Computed values

surface product of Mo(NMe2)4 + O-H* → O-Mo(NMe2)3* + NHMe2 on a-HfO2 with 6.7 OH sites per square nanometer, reaction Mo(NMe2)3* + H2 → MoH(NMe2)2* + HNMe2, at a gas pressure of 10 Pa, in a 1.19 nm² simulation cell / transition-state theory on HSE06-D3(BJ)//r2SCAN+rVV10 (remark: not checked against measurements; one patch of a glass that a learned potential made; the precursor's own reaction is doubtful) / Arrhenius activation energy of the surface reaction starting from the adsorbed state at 250 °C 0.81 eV / log10 of the rate constant from the adsorbed state in s⁻¹ at 250 °C 3.5 / log10 of the backward rate constant (s⁻¹) at 250 °C 6.0 / Arrhenius desorption energy E_des of the gaseous product, T = 250 °C 0.56 eV / common logarithm of k_des in s⁻¹ for the volatile product at 250 °C 11.8 / log10 of the reaction probability per surface collision at 250 °C -9.7
disordered RuO2 layer on Ru(0001), with 3.8 OH per nm² (a model of ruthenium's native oxide), reaction CoCp2 → C10H9Co* + H* (by C-H scission, and then H2O leaves to the gas, taking the surface's OH with it; CoCp2 = bis(cyclopentadienyl)cobalt), 1.57 nm² cell, gas at 10 Pa / transition-state theory on r2SCAN+rVV10 (remark: this method missed its lab check on sticking probabilities; crowded by its periodic images; one patch of a glass that a learned potential made; the adsorbed molecule is an ion) / Arrhenius activation energy of the surface reaction starting from the adsorbed state at 250 °C 1.22 eV / log10 of the pre-exponential factor for the reaction from the adsorbed state in s⁻¹ at 250 °C 12.2 / log10 of the rate constant from the adsorbed state in s⁻¹ at 250 °C 0.4
Mo(110)-(2×1)-O (0.5 ML, threefold hollow sites), reaction [C4H9S]* + MoO2Cl2 → Cl* + [C4H9S]MoO2Cl at a full inhibitor layer of butanethiol (bound by BuSH → C4H9S* + ½ H2; 5.0 per nm²), less one molecule per cell,, at a gas pressure of 10 Pa, in a 1.82 nm² simulation cell / transition-state theory on rev-vdW-DF2//r2SCAN+rVV10 (remark: not checked against measurements; from a constrained structure, not a true saddle; the products lie above the transition state; the reference layer relaxed to a lower form; the top may be a constrained point on the way into the layer; with estimated vibrations) / Arrhenius activation energy of the surface reaction starting from the adsorbed state at 400 °C 0.19 eV / log10 of the rate constant from the adsorbed state in s⁻¹ at 400 °C 10.4 / log10 of the backward rate constant (s⁻¹) at 400 °C 11.0 / log10 of the reaction probability per surface collision at 400 °C -4.7
TiN(111), with a full layer of O in the places of the next N, and H on one O in three, carrying the product of O-H* + CoCp(CO)2 → O-Co(CO)2* + CpH, reaction Co(CO)2* + H2 → Co(CO)(H2)* + CO, 0.93 nm² cell, gas at 10 Pa / transition-state theory on rev-vdW-DF2//r2SCAN+rVV10 (remark: not checked against measurements; includes a rearrangement of the surface; the precursor's own reaction is doubtful) / Arrhenius activation energy of the surface reaction starting from the adsorbed state at 250 °C 1.07 eV / log10 of the rate constant from the adsorbed state in s⁻¹ at 250 °C 2.4
amorphous SiO2 with 4.1 OH/nm², reaction O-H* + MoO2Cl2 → O-MoO2Cl* + HCl at a full inhibitor layer of (dimethylamino)dimethyl(3,3,3-trifluoropropyl)silane (bound by SiMe2(C2H4CF3)(NMe2) + H* → SiC5H10F3* + C2H7N; 2.1 per nm²), at a gas pressure of 10 Pa, in a 1.45 nm² simulation cell / transition-state theory on ωB97M-V//r2SCAN+rVV10 (remark: not checked against measurements; an unconfirmed saddle; one patch of a glass that a learned potential made; the slab has a lower form; with estimated vibrations) / Arrhenius activation energy of the surface reaction starting from the adsorbed state at 400 °C 0.75 eV / log10 of the rate constant from the adsorbed state in s⁻¹ at 400 °C 6.0 / log10 of the backward rate constant (s⁻¹) at 400 °C 11.3 / log10 of the reaction probability per surface collision at 400 °C -7.5
bare Ru(0001) slab, reaction HfCl4 → HfCl3* + Cl* at a full inhibitor layer of 1-hexene (bound by BuCHCH2 → C6H11* + ½ H2; 4.4 per nm²), at a gas pressure of 10 Pa, in a 1.57 nm² simulation cell / transition-state theory on r2SCAN+rVV10 (remark: not checked against measurements; from a constrained structure, not a true saddle; the inhibitors move aside, over an unknown barrier; the top may be a constrained point on the way into the layer; with estimated vibrations) / Arrhenius activation energy of the surface reaction starting from the adsorbed state at 250 °C 1.08 eV / log10 of the pre-exponential factor for the reaction from the adsorbed state in s⁻¹ at 250 °C 12.4 / log10 of the rate constant from the adsorbed state in s⁻¹ at 250 °C 2.0 / log10 of the backward rate constant (s⁻¹) at 250 °C 2.1 / log10 of the forward turnover frequency in s⁻¹ at 250 °C, neglecting the reverse reaction -6.6
NH2/NH-terminated amorphous Si3N4 (4.3 NH2/nm², 4.3 NH/nm²), reaction [C2H4S2]H* + Ru(EtCp)2 → [C2H4S2]Ru(EtCp)* + EtCpH (Ru(EtCp)2 = bis(ethylcyclopentadienyl)ruthenium) at a full inhibitor layer of 1,2-ethanedithiol (bound by ethanedithiol + NH2* → C2H5S2* + NH3; 3.4 per nm²), at a gas pressure of 10 Pa, in a 1.16 nm² simulation cell / transition-state theory on r2SCAN+rVV10 (remark: not checked against measurements; crowded by its periodic images; its edge-sharing tetrahedra may be unusually reactive; one patch of a glass that a learned potential made; the reference layer relaxed to a lower form; the slab has a lower form; with estimated vibrations) / Arrhenius activation energy of the surface reaction starting from the adsorbed state at 250 °C 1.60 eV / log10 of the pre-exponential factor for the reaction from the adsorbed state in s⁻¹ at 250 °C 13.7 / log10 of the rate constant from the adsorbed state in s⁻¹ at 250 °C -1.7
bare W(110) slab, reaction LaCp3 → C15H14La* + H* (by C-H scission; LaCp3 = tris(cyclopentadienyl)lanthanum) at a full inhibitor layer of butanethiol (bound by BuSH → C4H9S* + ½ H2; 6.1 per nm²), less one molecule per cell,, at a gas pressure of 10 Pa, in a 1.48 nm² simulation cell / transition-state theory on rev-vdW-DF2//r2SCAN+rVV10 (remark: not checked against measurements; from a constrained structure, not a true saddle; the inhibitors move aside, over an unknown barrier; the reference layer relaxed to a lower form; the top may be a constrained point on the way into the layer; with estimated vibrations) / Arrhenius activation energy of the surface reaction starting from the adsorbed state at 250 °C 4.08 eV / log10 of the rate constant from the adsorbed state in s⁻¹ at 250 °C -28.2 / log10 of the reaction probability per surface collision at 250 °C -40.2
bare Cu(111) slab, reaction [C4H9S]* + Ru(acac)2(CO)2 → acac* + [C4H9S]Ru(acac)(CO)2 (Ru(acac)2(CO)2 = bis(acetylacetonato)dicarbonylruthenium) at a full inhibitor layer of butanethiol (bound by BuSH → C4H9S* + ½ H2; 6.1 per nm²), less one molecule per cell,, at a gas pressure of 10 Pa, in a 1.48 nm² simulation cell / transition-state theory on optB88-vdW//r2SCAN+rVV10 (remark: not checked against measurements; a lower path may exist; a surface atom is drawn up, over an unknown barrier; an inhibitor lifts off the surface, over an unknown barrier; from a constrained structure, not a true saddle; with estimated vibrations) / Arrhenius activation energy of the surface reaction starting from the adsorbed state at 250 °C 4.14 eV / log10 of the rate constant from the adsorbed state in s⁻¹ at 250 °C -27.1 / log10 of the reaction probability per surface collision at 250 °C -35.2
amorphous Al2O3 with 7.2 OH/nm², reaction butanal → butanal* (bound by its C and its O, with one of the surface's OH pulled off it and onto the C in the product's settled form), at a gas pressure of 10 Pa, in a 1.11 nm² simulation cell / transition-state theory on optB88-vdW//r2SCAN+rVV10 (remark: r2SCAN+rVV10 missed its lab check on sticking probabilities; includes a surface proton's move; one patch of a glass that a learned potential made; the slab has a lower form) / Arrhenius activation energy of the surface reaction starting from the adsorbed state at 250 °C 1.41 eV / log10 of the rate constant from the adsorbed state in s⁻¹ at 250 °C -1.9 / log10 of the forward turnover frequency in s⁻¹ at 250 °C, neglecting the reverse reaction -5.2
amorphous MoO3 with 4.1 OH/nm² (native-oxide model for Mo) after O-H* + MoF6 → O-MoF5* + HF, reaction MoF5* + H2 → MoHF4* + HF, at a gas pressure of 10 Pa, in a 1.46 nm² simulation cell / transition-state theory on HSE06-D3(BJ)//r2SCAN+rVV10 (remark: not checked against measurements; from a constrained structure, not a true saddle; one patch of a glass that a learned potential made; the precursor's own reaction is doubtful; with estimated vibrations) / Arrhenius activation energy of the surface reaction starting from the adsorbed state at 250 °C 1.53 eV / log10 of the rate constant from the adsorbed state in s⁻¹ at 250 °C -3.3 / log10 of the reaction probability per surface collision at 250 °C -15.9
hydroxylated w-ZnO(0001) with 5.6 bridging OH nm⁻², reaction [C4H9S]* + MoO2Cl2 → Cl* + [C4H9S]MoO2Cl at a full inhibitor layer of butanethiol (bound by BuSH + OH* → C4H9S* + H2O; 5.5 per nm²), less one molecule per cell,, at a gas pressure of 10 Pa, in a 1.44 nm² simulation cell / transition-state theory on rev-vdW-DF2//r2SCAN+rVV10 (remark: not checked against measurements; from a constrained structure, not a true saddle; the polar slab has an unscreened field; the top may be a constrained point on the way into the layer; with estimated vibrations) / Arrhenius activation energy of the surface reaction starting from the adsorbed state at 400 °C 0.81 eV / log10 of the rate constant from the adsorbed state in s⁻¹ at 400 °C 5.0 / log10 of the reaction probability per surface collision at 400 °C -10.2
amorphous InGaZnO4 with 6.9 OH/nm², reaction O-H* + Ru(EtCp)2 → O-Ru(EtCp)* + EtCpH (Ru(EtCp)2 = bis(ethylcyclopentadienyl)ruthenium) at a full inhibitor layer of aniline (bound by aniline + OH* → C6H6N* + H2O; 4.3 per nm²), less one molecule per cell,, at a gas pressure of 10 Pa, in a 1.16 nm² simulation cell / transition-state theory on rev-vdW-DF2//r2SCAN+rVV10 (remark: not checked against measurements; a spectator ligand has slipped on or left its metal; an upper limit; crowded by its periodic images; from a constrained structure, not a true saddle; one patch of a glass that a learned potential made; the slab has a lower form; with estimated vibrations) / Arrhenius activation energy of the surface reaction starting from the adsorbed state at 250 °C 3.46 eV / log10 of the rate constant from the adsorbed state in s⁻¹ at 250 °C -20.7
hydroxylated monoclinic ZrO2(-111), with 4.5 bridging OH per nm², carrying the product of O-H* + Mo(NMe2)4 → O-Mo(NMe2)3* + HNMe2, reaction Mo(NMe2)3* + H2 → MoH(NMe2)2* + HNMe2 (with further changes of bonds), at a gas pressure of 10 Pa, in a 1.33 nm² simulation cell / transition-state theory on ωB97M-V//r2SCAN+rVV10 (remark: not checked against measurements; a barrierless path may exist; a bond of the adsorbed molecule is much longer than in the gas; includes a rearrangement of the surface; the precursor's own reaction is doubtful) / Arrhenius activation energy of the surface reaction starting from the adsorbed state at 250 °C 0.73 eV / log10 of the rate constant from the adsorbed state in s⁻¹ at 250 °C 6.1
amorphous Si2N2O surface terminated with 1.7 NH2, 3.4 OH and 3.4 NH groups per nm², reaction O-H* + Hf(MeCp)2Me(OMe) → O-Hf(MeCp)2Me* + MeOH (Hf(MeCp)2Me(OMe) = methoxo(methyl)bis(methylcyclopentadienyl)hafnium), at a gas pressure of 10 Pa, in a 1.18 nm² simulation cell / transition-state theory on optB88-vdW//r2SCAN+rVV10 (remark: r2SCAN+rVV10 missed its lab check on sticking probabilities; its edge-sharing tetrahedra may be unusually reactive; one patch of a glass that a learned potential made; the slab has a lower form) / Arrhenius activation energy of the surface reaction starting from the adsorbed state at 250 °C 0.63 eV / log10 of the rate constant from the adsorbed state in s⁻¹ at 250 °C 5.1 / log10 of the backward rate constant (s⁻¹) at 250 °C 12.8 / log10 of the reaction probability per surface collision at 250 °C -1.6
Cu2O(100) with 5.6 bridging OH/nm² (model of native copper oxide), reaction butanal → butanal* (bound by its C and its O, with one of the surface's OH pulled off it and onto the C), at a gas pressure of 10 Pa, in a 1.43 nm² simulation cell / transition-state theory on HSE06-D3(BJ)//r2SCAN+rVV10 (remark: r2SCAN+rVV10 missed its lab check on sticking probabilities) / Arrhenius activation energy of the surface reaction starting from the adsorbed state at 250 °C 1.04 eV / log10 of the rate constant from the adsorbed state in s⁻¹ at 250 °C 1.7 / log10 of the backward rate constant (s⁻¹) at 250 °C 2.1 / log10 of the forward turnover frequency in s⁻¹ at 250 °C, neglecting the reverse reaction -4.5